Calculated properties

According to rVV10, TiNb<sub>2</sub>Ge<sub>2</sub> in P4/mbm has a density of states within about 0.4 eV of the Fermi energy of 0.442 states/eV per atom.